First-principles data

gallium arsenide (GaAs), selenium dopant on an arsenic site (Se_As), charge +1, atom: As with 4 Ga at 2.43 to 2.47 Å, 4.0 Å from the defect by HSE06 ΔSCF on r2SCAN geometries (remark: such values missed their lab check; one k-point can split like atoms by about 0.3 eV) → binding-energy shift of the As 3d photoemission peak from its position in the defect-free material 0.28 eV
hydroxylated monoclinic HfO2(-111), with 2.3 terminal OH and 2.3 bridging OH per nm², band of the symmetric Al-C stretch of CH2 bonded to Al and C (mixed with the Hf-O stretch of OH bonded to Al and Hf; one mode per cell) at the reacting site after the step O-H* + AlEt3 → O-AlEt2* + C2H6, 1.3 nm² cell by rev-vdW-DF2 (remark: the product may have lower forms) → bond length averaged over the stretching bonds 2.007 angstrom
amorphous multicomponent oxide with In, Ga and Zn cations in a mole ratio of 2:3:1, O atom (bonded to 2 In and 2 Ga; to 2 In and 1 Ga without the defect; 3.69 Å from the defect) at interstitial H (charge -1; as a hydroxyl; nearest metals Ga at 2.4 Å, Ga at 2.5 Å, In at 2.6 Å, Ga at 2.8 Å and In at 3.2 Å) by HSE06 on r2SCAN geometries (remark: such values missed their lab check; a learned potential made the glass; the structure isn't a minimum in HSE06; metals trap two of the electrons, and in HSE06 such forms are almost never as stable as charge +1; the sign means little, as η is near 1) → ¹⁷O quadrupolar coupling constant C_Q 3.04 MHz
SiH3 adsorbed on Co/Si-terminated CoSi(100) precovered with 4.3 PF3 per nm², 1.17 nm² cell by r2SCAN+rVV10//rev-vdW-DF2 (remark: the same calculation in rev-vdW-DF2 missed its lab check on clean surfaces; the slab's lower magnetic state isn't used) → reaction energy of formation from gaseous SiH4 and gaseous H2 -1.17 eV, weakening of adsorption relative to the clean surface (positive if weaker) 0.28 eV
amorphous SiO2 with 4.1 F/nm², ligand transfer F* + CCl4 → Cl* + CFCl3, which hands Cl to a top Si atom (originally bonded to 3 O and 1 F), surface unit cell of 1.45 nm² by r2SCAN+rVV10 (remark: not checked against measurements; one patch of a glass that a learned potential made; the surface is metastable, as it has a lower form) → adsorption energy of the reactant in the initial state, negative when bound -0.50 eV, E_rxn, isolated reactants to isolated products 0.31 eV, energy of the adsorbed product state with respect to the separated reactants 0.08 eV, desorption energy of the gaseous reaction product 0.23 eV
platinum silicide (PtSi) in Pnma, #62, structure type MnP, b < a < c, shear plane (101), shear direction [010], all other σ_ij = 0 by r2SCAN meta-GGA (remark: not checked against measurements; in r2SCAN the structure is unstable, or nearly so, even before it's strained; earlier instabilities weren't tested) → engineering shear strain at peak shear stress 15.4 %
NbC in Fm-3m, Ir on Nb's site by r2SCAN meta-GGA → Bader charge on Ir 0.57 e, local magnetic moment on Ir 0 μ_B, Ω_rel -1.8 Å3, minimum Ir-C distance 2.23 angstrom
anatase titanium dioxide in I41/amd, #141, vanadium dopant on a titanium site, charge +2, spin 1/2, about C1 symmetry, nucleus: O with 2 Ti at 2.07 to 2.23 Å and 1 V at 2.09 Å, with the most spin by r2SCAN on HSE06 geometries (remark: a lower, rearranged state exists; in a test radical the isotropic part was over 25% off the all-electron value) → isotropic ¹⁷O HFCC -99.6 MHz, electron–nuclear dipolar coupling constant T for ¹⁷O (A∥ = A_iso + 2T) -122 MHz
Sn-doped InSb (F-43m, 9.0×10²⁰ cm⁻³, 6.25% of In sites substituted), periodic impurity array (q = 0), undoped r2SCAN+rVV10 latt. params., w/o SOC by r2SCAN meta-GGA (remark: not checked against measurements; the sampled k-points may miss some valleys) → E_F − E_C (undoped host with the same number of electrons in jellium) 1.076 eV
bare Cu(111) slab, W atom (in ClO2W; bonded to 2 O and Cl, and to Cu of the surface) of reacted WO2Cl2 (split into ClO2W (on Cu) and Cl (on Cu)), surface coverage 1.14 nm⁻² by PBEsol ΔSCF on r2SCAN+rVV10 geometries (remark: its lab check passed, but had no case like this; its calibration, in a metal, may not carry over; other products may be lower; less sure for a transition metal in a compound) → W 4f7/2 core-level binding energy relative to E_F (calibrated against one experimental peak) 32.83 eV
amorphous Ga-Zn-O with Ga:Zn = 1:1, O atom (bonded to 1 Ga and 2 Zn; 3.60 Å from the defect) at an O vacancy (charge +2; the missing O was bonded to 2 Ga and 1 Zn; nearest metals Ga at 3.0 Å, Zn at 3.0 Å, Ga at 3.0 Å, Ga at 3.0 Å and Ga at 3.7 Å) by r2SCAN meta-GGA (remark: such values missed their lab check; a learned potential made the glass; includes a lasting rearrangement of the glass) → ¹⁷O quadrupolar coupling constant C_Q -5.27 MHz, electric field gradient asymmetry parameter 0.59
BN in F-43m, Mg on B's site, charge +1, spin 1, about C3v symmetry, nucleus: B with 4 N at 1.55 to 1.57 Å, 2.76 Å from the atom with the most spin, mean of 6 alike by HSE06 hybrid DFT (remark: probably depends on the cell's size) → C_Q(¹¹B) -0.12 MHz, Voronoi spin population of the atom -0.003 electrons, N_s↑ − N_s↓ in the atom's PAW sphere -0.001 electrons, N_p↑ − N_p↓ in the atom's PAW sphere -0.002 electrons